Computed values

ionizing collision of an electron with a free SnFI3 molecule producing SnI3 + F⁺ + 2e; CCSD(T)//ωB97X-D3(BJ) (remark: not checked against measurements); thermochemical threshold at 0 K 21.86 eV
gas-phase ion-pair formation e⁻ + Ir(acac)(cod) → Ir(cod)⁺ + acac⁻ + e⁻, acac: acetylacetonato, cod: 1,5-cyclooctadiene; ωB97M-V//ωB97X-D3(BJ) (remark: not checked against measurements); thermochemical threshold at 0 K 8.28 eV
the gas-phase dissociative ionization e⁻ + C2H5Br → CH3CHBr + H⁺ + 2 e⁻, parent molecule: bromoethane; B2GP-PLYP-D3(BJ)//ωB97X-D3(BJ) (remark: this method's mean absolute error is over its lab check's limit); thermochemical threshold at 0 K 17.66 eV
gas-phase dissociative ionization e⁻ + SbMe2(SMe) → SbMe(SMe) + CH3⁺ + 2 e⁻; B2GP-PLYP-D3(BJ)//ωB97X-D3(BJ) (remark: not checked against measurements); thermochemical threshold at 0 K 12.11 eV
gas-phase reaction e + Hf(O)H2 → Hf(O)H⁺ + H + 2e with rearrangement of the fragment ion; ωB97M-V//ωB97X-D3(BJ) (remark: not checked against measurements); thermochemical threshold at 0 K 10.38 eV
the gas-phase ion-pair formation e⁻ + Cd(OH)2 → Cd(OH)⁺ + OH⁻ + e⁻; ωB97M-V//ωB97X-D3(BJ) (remark: not checked against measurements); thermochemical threshold at 0 K 10.08 eV
the gas-phase dissociative ionization e⁻ + Mo(NtBu)Cl2 → MoCl2⁺ + NtBu + 2 e⁻; B2GP-PLYP-D3(BJ)//ωB97X-D3(BJ) (remark: not checked against measurements); thermochemical threshold at 0 K 13.85 eV
electron-impact dissociative attachment of TeCl(NH2) gas forming Te(NH2) and Cl⁻; PBE0-D3(BJ)//ωB97X-D3(BJ) (remark: not checked against measurements); thermochemical threshold at 0 K -0.73 eV
the gas-phase dissociative ionization e⁻ + TaHF4 → TaHF3 + F⁺ + 2 e⁻; CCSD(T)//ωB97X-D3(BJ) (remark: not checked against measurements); thermochemical threshold at 0 K 23.40 eV
gas-phase dissociative ionization e⁻ + SiH2Ph → SiH2 + Ph⁺ + 2 e⁻; B2GP-PLYP-D3(BJ)//ωB97X-D3(BJ) (remark: not checked against measurements); thermochemical threshold at 0 K 11.50 eV
gas-phase dissociative ionization e⁻ + SiMe(OH) → SiMe + OH⁺ + 2 e⁻; ωB97M-V//ωB97X-D3(BJ) (remark: not checked against measurements); thermochemical threshold at 0 K 18.27 eV
gas-phase dissociative ionization e⁻ + Ge(CH2SiMe3)Cl3 → GeCl3 + CH2SiMe3⁺ (rearranged) + 2 e⁻; r2SCAN-D4//ωB97X-D3(BJ) (remark: not checked against measurements); thermochemical threshold at 0 K 9.68 eV